DFT results

Within r²SCAN+rVV10, wurtzite GaN co-doped with Be (16.7% of cation sites) and Ti (16.7% of cation sites) (stress-free, Ga₃₂Be₈Ti₈N₄₈ SQS supercell, one configuration) is found to have a mean Born effective charge of nitrogen at right angles to the c axis of -2.72 e and an average Born effective charge of N, ∥ c of -2.90 e.
the aqueous cleavage of the Si-O bond of Si(OSi(OH)3)2F-OSi(OH)3 (a cluster model of SiO2) by HF2⁻ (associative pathway, 3 additional explicit waters, etchant concentration 1 mol/L) was studied in ωB97M-V/SMD//B3LYP-D4 (remark: this method missed its lab check), where its Gibbs free energy of the reactant complex relative to the separated reactants at 25 °C equals -12.9 kJ/mol, its G(TS1) − G(separated reactants) for Si–F bond formation with H transfer at 25 °C equals 39.2 kJ/mol, its free-energy difference at 25 °C (first intermediate, an adduct, minus separated reactants) equals 15.0 kJ/mol, its Gibbs free energy of the second transition state (H transfer) relative to the separated reactants at 25 °C equals 26.2 kJ/mol, its Gibbs free energy of the second intermediate (adduct) relative to the separated reactants at 25 °C equals 19.6 kJ/mol and its ΔG(TS3, Si–O cleavage) vs. separated reactants at 25 °C equals 30.7 kJ/mol.
N on O's site in monoclinic HfO2 (P21/c) (charge +2, spin 1/2, on the O site with 3 Hf at a mean 2.08 Å, about C1 symmetry, nucleus: O with 3 Hf at 2.06 to 2.15 Å, 2.6 Å from the atom with the most spin) was studied in r²SCAN on HSE06 geometries (remark: the sign means little, as η is near 1), where its e²qQ/h for ¹⁷O equals 0.64 MHz.
Within DFT (PBEsol), hexagonal barium titanium sulfide (P6₃/mmc) (r2SCAN-optimized geometry) (remark: its Fermi surface is small, so slight doping could change this greatly; it has a gap, or nearly one, in some functional, so may be no metal) is found to have a ballistic conductance per unit area across the (0001) plane of 0.0618 ×10¹⁵ S/m², a ballistic conductance per unit area across the (10-10) plane of 0.0384 ×10¹⁵ S/m², a ballistic conductance per unit area across the (11-20) plane of 0.0387 ×10¹⁵ S/m² and a ballistic conductance per unit area across the (10-11) plane of 0.0521 ×10¹⁵ S/m².